Na2ZnGeS4 in Pc; a fit to the RPA's screening (on r2SCAN's bands); screening parameter μ: 1.18 Å⁻¹
SrLa4Ti4O15 in P321; a fit to the RPA's screening (on r2SCAN's bands); screening parameter μ: 1.45 Å⁻¹
Ge2PoO6 in P-31m; a fit to the RPA's screening (on r2SCAN's bands); screening parameter μ: 1.42 Å⁻¹